1. clean Si(100)-p(2×2) with buckled dimers, one impact of a neutral 12 eV H atom, incident along the normal, on a line that passes 1.79 Å from Si at the top and 0.84 Å from Si 1.4 Å below the top, slab at 0 K, at the moment of the greatest force on the projectile: r2SCAN molecular dynamics (remark: the slab is thin for this impact; one trajectory, not a mean) signed depth of the projectile from the uppermost host atom (positive downward) 0.97 angstrom